Crystal & Symmetry & Functional & Refractive index at long wavelengths & Electronic permittivity & Refractive index at 589 nm & Birefringence at long wavelengths & Birefringence at 589 nm & Onset of direct absorption at 1 per μm [eV] \\
\hline
Na3Ac3US8 & R-3m & r2SCAN+rVV10 shifted to the HSE06 gap & 2.06 & 4.25 & 2.13 & 0.145 & 0.175 & 2.74 \\